DFT results

Compound & System & Method & Remark & Si 2p3/2 core ionization energy (relative to the vacuum level of the surface with no adsorbate, calibrated using one experimental peak) [eV] \\
\hline
clean GaAs(110) & Si atom (in Cl3Si; bonded to 3 Cl, and to Ga of the surface) of the adsorbed product of the step Si2Cl6 → SiCl3* + SiCl3* (SiCl3 = trichlorosilyl), coverage 0.74 per nm² & r2SCAN ΔSCF on r2SCAN+rVV10 geometries & its lab check passed, but had no case like this; the product may have lower forms & 106.94 \\